Simulation summary

orthorhombic Pmc2₁ MgZnO2 with Sn at 1.3×10²¹ cm⁻³ on 6.25% of Mg sites, ordered alloy, neutral dopants in a periodic supercell, undoped r2SCAN lattice parameters, without SOC by LAK on r2SCAN geometries (remark: not checked against measurements) => computed band center of the Sn s-derived in-gap state above the valence band edge 1.58 eV, computed bottom of the Sn s level in the gap, above the valence band edge 1.38 eV, computed energy of the top of the Sn s gap level above Ev 1.62 eV, occupation fraction of the Sn s-derived gap state 100 %, share on Sn of the Sn s level in the gap 31 %
a-InGaZnO4 (6.9 OH/nm²), band of the rock of CH2 bonded to C and N (mixed with the rock of CH3 bonded to C; the higher in wavenumber of 2 such; one mode per cell) at the reacting site before the step O-SiH2(NEt2)* + H2O → O-SiH2(OH)* + HNEt2 (earlier: SiH2(NEt2)2 binds at O-H and loses NEt2 as HNEt2), 1.2 nm² supercell by r2SCAN+rVV10 (remark: not checked against measurements; one small patch, and a learned potential made the glass) => IR intensity per cell with the field normal to the surface 2.7 km/mol
amorphous oxide with a metal composition of In:Ga:Zn = 1:1:2, Ga atom (bonded to 4 O; 3.43 Å from the defect) at an O vacancy (charge +2; the missing O was bonded to 4 In; nearest metals In at 2.3 Å, In at 2.4 Å, In at 2.4 Å, Zn at 2.8 Å and In at 3.3 Å) by r2SCAN (remark: such values missed their lab check; a learned potential made the glass; includes a lasting rearrangement of the glass; the sign means little, as η is near 1) => ⁷¹Ga QCC (C_Q) -21.6 MHz, EFG asymmetry parameter η 0.94
amorphous In-Ga oxide (In:Ga = 1:5), Ga atom (bonded to 4 O; to 5 O without the defect; 2.16 Å from the defect) at an O vacancy (charge 0; the missing O was bonded to 2 In and 2 Ga; nearest metals Ga at 1.0 Å, Ga at 2.2 Å, In at 2.2 Å, In at 2.8 Å and Ga at 3.2 Å) by r2SCAN (remark: not checked against measurements; a learned potential made the glass; with the core hole its sign may differ) => Ga 1s binding energy shift in the initial-state approximation, relative to the Ga mean in the pristine film 0.71 eV, initial-state Ga 1s core-level binding energy shift relative to the same atom in the defect-free structure 0.45 eV
Ir (Fm-3m), cleavage through a sheet of Ga on Ir sites in the (111) plane, 3.91 Ga per nm² or 1 per 4 primitive cells of the plane, neutral cell, cut between atomic planes 2.22 Å apart by RPBE on rescaled r2SCAN geometries (remark: not checked against measurements) => change in work of separation per Ga solute atom vs. the undoped crystal, without surface relaxation -0.44 eV, rigid-block cohesive strength estimated at the separation of maximum traction in r2SCAN 34.0 GPa, relative change in peak traction compared with the pure crystal, estimated at the r2SCAN peak opening -8.9 %
monoclinic hafnium(IV) oxide, nearest-neighbor Mg(Hf)–Cu(i) pair, charge 0, spin 1/2, about C1 symmetry, nucleus: O with 1 Cu at 1.91 Å, 2 Hf at 2.07 to 2.16 Å and 1 Mg at 2.14 Å, 1.91 Å from the atom with the most spin by PBEsol on HSE06 geometries => ¹⁷O isotropic hyperfine coupling constant -38.0 MHz, anisotropic ¹⁷O hyperfine coupling constant b (A∥ = a + 2b) -17.6 MHz, ¹⁷O NQCC -3.87 MHz, atomic spin population (Voronoi partitioning) 0.108 electrons
amorphous oxide with a metal composition of In:Ga:Zn = 4:1:1, O atom (bonded to 4 In; 3.70 Å from the defect) at interstitial H (charge +1; as a hydroxyl; nearest metals In at 2.6 Å, In at 2.7 Å, In at 2.7 Å, In at 3.0 Å and In at 3.1 Å) by r2SCAN (remark: such values missed their lab check; a learned potential made the glass) => ¹⁷O quadrupole coupling C_Q (eQV_zz/h) -3.46 MHz, EFG asymmetry parameter η 0.55
Al3As4In (P-43m, cubic), Ir(In), chemically ordered alloy by r2SCAN with HSE06 band edges => maximum stable charge state, q_max 2 e, lowest thermodynamically stable charge state -1 e
reaction HI* → H* + I* on Ru(0001) precovered with 3.1 Me-amd per nm², 1.59 nm² cell, Me-amd: N,N'-dimethylacetamidinate by RPBE//rev-vdW-DF2 (remark: the clean surface's value is doubtful; the saddle is mainly another motion than the bond's breaking; it binds differently on the clean surface; the clean surface's cell may differ in width) => transition-state destabilisation relative to the clean surface, both energies referenced to the gas (positive = less stable) 1.65 eV
the reaction Al(N(CH3)2)2(acac)* → Al(N(CH3)2)2* + acac* on Al/Ru-terminated RuAl(110), acac: acetylacetonate by harmonic transition-state theory on rev-vdW-DF2 (remark: this method missed its lab check on barriers) => log10 k_fwd (s⁻¹) at 200 °C 7.4, log10 k_fwd (s⁻¹) at 300 °C 8.6, log10 k_fwd (s⁻¹) at 400 °C 9.5, log10 of the reverse rate constant in s⁻¹ at 300 °C, per site at unit coverages 12.5, log10 of the reaction probability per incident gas molecule at 300 °C 0.0
hydrogenated amorphous silicon carbonitride (SiCN:H) with 21% H (modelled as Si46N32C26H28), reaction Si-C + H2 → Si-H + H-C of one molecule with one Si-C bond, at one 1.91 Å bond picked as typical, with the attacked Si bonded to 2 N and 2 C, and the leaving C to 1 H and 3 Si at angles of 97°, 112° and 127° to the bond, at the transition state by r2SCAN+rVV10 (remark: the glass is a bond-switching model; other bonds change too) => Bader charge on the attacked Si atom 2.90 e, AIM charge on the departing carbon atom -1.82 e, QTAIM charge of the molecule's attacking H atom -0.57 e, Bader charge q(H) of the transferred atom 0.14 e
CsCl-type NiAl Σ3 (111)[1-10] symmetric tilt boundary with Zn replacing Al, solute coverage 7.04 atoms/nm² by PBEsol + Landauer transport (remark: the same calculation in r2SCAN missed its lab check on pure metals' clean boundaries; the solute hardly binds there; the solute's site lies off the boundary plane; may not be converged) => solute-induced increase in specific grain boundary resistance 0.187 fΩ m², specific resistance (resistance × area) 0.866 fΩ m², mean reflection coefficient for electrons 48.4 %, Landauer conductance per unit area 0.5590 ×10¹⁵ S/m²